Computed values

| compound | symmetry | case | method | substitution energy [eV] |
|---|---|---|---|---|
| GaAlSb2 | I-42d | B substituting for Al, 1 in 10 | r2SCAN meta-GGA | 1.92 |